Calculated properties

DD-PBE0 on HSE06 geometries predicts that a complex of an interstitial H atom and an O vacancy defect in zircon-type ZrSiO4 (charge -2, spin 1/2, about C1 symmetry, nucleus: Zr with 1 H at 1.87 Å and 6 O at 2.23 to 2.66 Å, with the most spin) has a Voronoi spin population of the atom of 0.406 electrons.

rev-vdW-DF2 gives CH3CNCH3(ads) → CH3N(ads) + CH3C(ads) on NiAl(100) with Al termination (remark: this method missed its lab check) an activation barrier relative to the adsorbed reactant of 0.95 eV.

rev-vdW-DF2 gives the band of the symmetric N-C stretch of CH3 bonded to N (3 modes per cell) at the reacting site after the step S-H* + Hf(NMe2)4 → S-Hf(NMe2)3* + HNMe2 on SH/H-terminated Ge(100)-(2×1) (one of each per dimer, all SH on the same side of the dimer row) (computational cell 1.3 nm² in area) (remark: the product may have lower forms) a mean harmonic wavenumber weighted by IR intensity of 939 1/cm.

DFT-r2SCAN gives Mg on Pt's site in PtAl2 in Fm-3m (rich limits set by the pure elements or spontaneous vacancies, ignoring other compounds) (remark: not checked against measurements) a dissolution energy of Mg from bulk Mg (Pt-rich) of 4.19 eV and a dissolution energy of Mg from bulk Mg (Al-rich) of 1.29 eV.

r2SCAN+rVV10 predicts that the short-circuited V/PbZr0.5Ti0.5O3/V heterostructure (tetragonal P4mm film, all layers (001)-oriented) (16 cation planes thick, ending in (Zr,Ti)O2 below and PbO above, ordered alloy, bcc V strained to fit the film, single domain) (remark: not checked against measurements; the electrode is strained by up to 5.3%; an interface reacted; an energy is sensitive to spin) has a Eup − E_down per unit area of 0.67 J/m2.

r2SCAN+rVV10 predicts that the etch step (*N)2(*NH)SnF + HCl(g) → (*N)2SnClF···*NH2 (HCl adding across the Sn-N back bond (to *NH); Sn in place of the reacting Si atom) on β-Si3N4(0001) (NH2: 6.0 nm⁻², NH: 6.0 nm⁻²) (simulation box with 1.50 nm² in-plane area) has a calculated electronic gap of the starting thin slab model, counting surface states of 3.62 eV and a calculated gap between the highest occupied and lowest unoccupied levels of the thin slab, surface states included, after the step and loss of any gaseous product of 3.21 eV.

DFT-HSE06 gives Si dangling bond with two Si and one O back bonds near the Si(001)/Al2O3 interface (0.6 Å into the Si from interface 1, the upper (001) face of Si against Al2O3, total charge 0, reaction: Si-H + NH3 → Si-NH2 + H2) (remark: one path at one site in one model; the bonds that change differ from those named; not checked against measurements) a reactant-state energy measured from the neutral passivated site and a gas-phase NH3 molecule at infinite separation of 0.37 eV and an ETS − [E(neutral passivated site) + E(NH3, gas)] of 1.43 eV.

r2SCAN-D4/SMD//B3LYP-D4 predicts that the aqueous cleavage of the Si-N bond of Si(NH2)3-NH2 (a cluster model of silicon nitride) by H3PO4 (4 further explicit waters, etchant at 1 mol/L, an alternative to the lowest path found, associative path) (remark: this method missed its lab check; rough, as a constrained structure stands in for a saddle; ωB97M-V's Si-N barriers are far below those from measured etch rates) has a Δ‡G at 25 °C (greatest increase from the reactants or any preceding local minimum) of 50.5 kJ/mol.

RPBE on r2SCAN+rVV10 geometries predicts that a short-circuited Pt(111)/wurtzite Al0.67Sc0.33N(0001)/Pt(111) capacitor (N = 8 cation planes, ordered alloy, minority cation in zigzag chains, fcc Pt strained to the film, abrupt monodomain model, Ta monolayer substituted for the interfacial electrode plane at the top, polarization directed toward the bottom interface) (remark: the same calculation in HSE06 missed its lab check; an electrode reconstructed) has an electron Schottky barrier height with polarization pointing away from the interface of 0.68 eV, an n-type SBH (polarization into the interface) of 2.04 eV, a hole barrier Φh at the interface with negative bound polarization charge of 2.38 eV and a hole barrier Φh at the interface with positive bound polarization charge of 1.02 eV.

r2SCAN+rVV10 predicts that the band of the Hf-O stretch of OH bonded to Hf (one mode per cell) at the reacting site before the step O-H* + TiCl4 → O-TiCl3* + HCl on HfO2(-111) (monoclinic, hydroxylated, terminal OH 2.3/nm², bridging OH 2.3/nm²) (computational cell 1.3 nm² in area) (remark: such values missed their lab check in r2SCAN+rVV10; less sure, as it couples to atoms that were held) has a vibrational frequency in the harmonic approximation of 540 1/cm.

rev-vdW-DF2//r2SCAN+rVV10 predicts that the reaction La(PEt3)2* + 3 Cl* → La vacancy + LaCl3(PEt3)2(g) at a top La atom (originally bonded to 8 Cl) on LaCl3 (10-10) (periodic surface cell, 1.96 nm² in area) (remark: not checked against measurements; a state may be metastable) has a desorption energy (E_des) of the etch product of 3.84 eV.

harmonic transition-state theory on r2SCAN+rVV10//rev-vdW-DF2 gives the reaction Rh(CH2CHCHCH2)(Cp)* + O* → Rh(cyclo[CCHCHCHCH])(CH2CHCHCH2)* + OH* on Rh(211) precovered with 7.9 O per nm² (1.78 nm² cell) (remark: the same calculation in rev-vdW-DF2 missed its lab check on clean surfaces' barriers; the layer rearranges into a higher form than its reference, and a lower one may exist; the barrier may be too high, as the path starts above the reactants' lowest state; the surface itself rearranges; the slab's lower magnetic state isn't used; may be too fast, as any rise to the separated fragments isn't counted) a base-10 logarithm of the per-site forward rate constant in s⁻¹ at 200 °C and unit coverages of -4.9, a base-10 logarithm of the per-site forward rate constant in s⁻¹ at 300 °C and unit coverages of -1.7 and a base-10 logarithm of the per-site forward rate constant in s⁻¹ at 400 °C and unit coverages of 0.5.

r2SCAN+rVV10//rev-vdW-DF2 predicts that SiHI2 adsorption on NiSi(111) terminated by both Ni and Si, bearing 1.9 preadsorbed ethylcyclopentadienyl ligands per nm² (slab area 1.54 × 10⁻¹⁴ cm² per cell) (remark: the same calculation in rev-vdW-DF2 missed its lab check on clean surfaces) has a formation energy E_f with respect to gaseous HI, SiH4 and H2 of -2.97 eV.

ωB97X-D3(BJ) gives gaseous IrOCp an electric dipole magnitude of 5.44 D.

r2SCAN-D4//ωB97X-D3(BJ) gives the product complex of the gas-phase ligand exchange AlHF2 + AlH3 → AlH2F + AlH2F (singlet state) (remark: not checked against measurements) an enthalpy minus the summed enthalpies of the isolated reactants, all at 298 K of -190.0 kJ/mol.

r2SCAN ΔSCF on r2SCAN+rVV10 geometries gives a C atom (bonded to 3 H and Pt; one of 3 alike) of intact adsorbed Pt(MeCp)Me3 on uncovered (0001) face of ruthenium (areal coverage of 0.99 per square nanometer) (remark: its lab check passed, but had no case like this; partly dissociated, with a bond stretched by over 18%; at best metastable, as a reacted form is lower) a C 1s BE (vs. EF, one-point calibration to experiment) of 283.26 eV.

r2SCAN with a full core hole gives the mean spectrum of 8 random O atoms in amorphous In-Ga oxide (In:Ga = 2:1) (defect-free, quenched sample 5, 1 eV broadening, energy scale calibrated to ZnO's measured peak) (remark: such values missed their lab check; a learned potential made the glass) a photon energy at which the O K-edge absorption cross section first reaches 0.25 Mb of 531.97 eV, an O K-edge absorption centroid position in the 528–548 eV window of 538.52 eV, a photon energy of the 1st of 2 absorption maxima at the oxygen K edge of 534.0 eV and an E_peak (O K-edge XAS, 2nd of 2 peaks) of 538.5 eV.

RPBE//rev-vdW-DF2 gives the dissociative step H2* → 2 H* on the Ir(211) slab precovered to 2.2 MeCp nm⁻² (slab area 1.82 × 10⁻¹⁴ cm² per cell) (remark: the barrier may be too high, as the path starts above the reactants' lowest state; the saddle is mainly another motion than the bond's breaking; the clean surface's value is doubtful; the clean surface's cell may differ in width) a ΔETS relative to the clean surface (gas-phase reference for both) of 0.62 eV.

DFT-r2SCAN gives N on Se's site in 2H-WSe2 in P63/mmc (net spin 1 μB at charge 0 and 0 μB at charge -1) a configuration coordinate displacement ΔQ for the 0/-1 transition of 0.65 amu^½ Å and a peak atomic displacement for the 0/-1 charge-state pair of 0.03 Å.

G0W0@ωB97X-D3(BJ)//ωB97X-D3(BJ) gives gaseous NbI3 (name: niobium triiodide) (remark: not checked against measurements) a vertical ionization energy from occupied level 7 (counted from the HOMO, degenerate levels as one) of 10.7 eV, a vertical ionization energy from occupied level 8 (counted from the HOMO, degenerate levels as one) of 11.2 eV, a vertical ionization energy from occupied level 9 (counted from the HOMO, degenerate levels as one) of 11.4 eV, a vertical ionization energy from occupied level 10 (counted from the HOMO, degenerate levels as one) of 12.0 eV, a vertical ionization energy from occupied level 11 (counted from the HOMO, degenerate levels as one) of 12.1 eV and a vertical ionization energy from occupied level 12 (counted from the HOMO, degenerate levels as one) of 20.8 eV.

DFT-HSE06 predicts that a complex of Ga-site Li and Ga-site Ge in wurtzite gallium mononitride (charge 0, spin 1/2, about Cs symmetry, nucleus: Ga with 4 N at 1.93 to 1.95 Å, 1.94 Å from the atom with the most spin) has a ⁶⁹Ga quadrupole coupling constant of 14.1 MHz, a nuclear quadrupole coupling asymmetry η of 0.15, a Voronoi spin population of the atom of -0.005 electrons, a PAW-sphere s spin population of the atom of -0.005 electrons, a spin-up minus spin-down p occupation in the atom's PAW sphere of -0.011 electrons and a Nd↑ − Nd↓ in the atom's PAW sphere of 0.009 electrons.

HSE06 on r2SCAN geometries predicts that a Ga atom (bonded to 4 O; 3.32 Å from the defect) at an O vacancy with one H 2.3 Å away (charge -1; as H on metal; the missing O was bonded to 3 Ga; the metals nearest to the vacant site are Ga at 1.0 Å, Ga at 1.7 Å, Ga at 3.0 Å, Ga at 3.5 Å and Ga at 3.6 Å) in non-crystalline Ga2O3 (remark: such values missed their lab check; a learned potential made the glass; metals trap two of the electrons; includes a lasting rearrangement of the glass) has a nuclear quadrupole coupling constant C_Q of ⁷¹Ga of 11.7 MHz.

CCSD(T)//ωB97X-D3(BJ) predicts that the gas-phase dissociative ionization e⁻ + Cr(acac) → Cr⁺ + acac + 2 e⁻ (acac: acetylacetonato) (remark: not checked against measurements) has a thermochemical threshold at 0 K of 10.42 eV.

r2SCAN+rVV10//rev-vdW-DF2 gives Pt(CH3)2(CO)2 adsorbed on Si-terminated PtSi(011) (axes b < a < c) precovered with 3.8 N(CH3)2 per nm² (slab area 1.58 × 10⁻¹⁴ cm² per cell) (remark: the same calculation in rev-vdW-DF2 missed its lab check on clean surfaces) an adsorption energy (negative values indicate binding) of -1.20 eV.

HISS gives the Ga vacancy near the interface between Al2O3 and Ga-terminated GaAs(001) (6.1 Å into the GaAs from interface 1, the upper cation-terminated (001) face of GaAs against Al2O3, at a site bonded to 4 As, Fermi level at the VBM of GaAs, against α-Ga) (remark: one site in one model; the defect moves or rebonds away from this site; a hybrid's energy for a metal is a doubtful reference; not checked against measurements) a defect formation energy E_f for q = 0 of 4.65 eV.

rev-vdW-DF2 + harmonic transition-state theory gives oxygen outdiffusion at silicon-terminated tetragonal WSi2(112) (4.8 O/nm² adlayer (4/cell), weakest-bound atom, 2.15–4.3 Å deep → subsurface ≤ 2.15 Å deep, most stable site of each range, rest on the surface) (remark: not checked against measurements; a lower route may have been missed) a log₁₀ rate constant (s⁻¹) at 200 °C of 6.0, a log₁₀ rate constant (s⁻¹) at 300 °C of 7.3 and a log₁₀ rate constant (s⁻¹) at 400 °C of 8.1.

PBE0-D3(BJ)/SMD//B3LYP-D4 with no outer waters gives ligand substitution in aqueous medium according to [Sn(C2H4NO2)(H2O)2]⁺ + C2H4NO2⁻ → [Sn(C2H4NO2)2] + 2 H2O (ligand, in any protonation state: glycinate) (remark: the same calculation in ωB97M-V/SMD missed its lab check; the method's mean absolute error on like measurements is 10.0 log units) a lg K for complex formation at 25 °C of 14.1.

ωB97X-D3(BJ) predicts that the exchange reaction WH2Cl3(g) + SiH4(g) → WH3Cl2(g) + SiH3Cl(g) (remark: a structure keeps a stray imaginary mode) has an entropy of activation at 298 K and 1 bar (doublet pathway, from separated reactants) of -163.9 J/(mol K) and a ΔE_ZPE (doublet TS minus separated reactants) of 11.5 kJ/mol.

DFT-r2SCAN predicts that the F-decorated V_O near the interface between the (001) face of monoclinic HfO2 and amorphous SiO2 (2.0 angstroms inside the SiO2 (amorphous) from interface 1) (remark: one site in one model; shallow levels aren't counted) has an equilibrium defect charge state for EF at the monoclinic HfO2 VBM of 1 e and a stable charge with the Fermi level at the CBM of monoclinic HfO2 of -1 e.

HISS gives interstitial Cl in amorphous In-Ga-Zn oxide (In:Ga:Zn = 1:3:6) (remark: a learned potential made the glass; not checked against measurements; a lower hop is often missed; one hop doesn't show how mobile it is) a σ over sites of the minimum single-hop migration barrier, Cl at q = -1 of 0.29 eV.

DFT-PBEsol gives interstitial O at the (11-21)[1-100] symmetric tilt grain boundary in hcp Ti (1 O atom per 0.25 nm² of GB, loaded normal to the GB at 0 K, lateral dimensions fixed, 36-site bicrystal, minimum width 5.1 Å, GB spacing 13 Å, strain relative to the clean bicrystal length, tension positive) (remark: a lower structure of the boundary may exist; the cell's two boundaries interact; the boundary hardly binds this guest, so it's unlikely to reach this coverage) a normal stress under 0% tensile strain of -1.4 GPa, a normal stress under 3% tensile strain of 3.9 GPa, a normal stress under 6% tensile strain of 8.1 GPa, a normal stress under 9% tensile strain of 11.0 GPa, a normal stress under 12% tensile strain of 13.6 GPa and a normal stress under 15% tensile strain of 15.6 GPa.

rev-vdW-DF2 predicts that the band of the O-H stretch of hydrogen-bonded OH bonded to two Zn (one mode per cell) at the reacting site after the step O-H* + Si(OEt)4 → O-Si(OEt)3* + EtOH on amorphous InGaZnO4 surface model (OH coverage = 6.9 nm⁻²) (computational cell 1.2 nm² in area) (remark: such values missed their lab check in r2SCAN+rVV10; one small patch, and a learned potential made the glass; the product may have lower forms) has a vibrational frequency in the harmonic approximation of 3411 1/cm.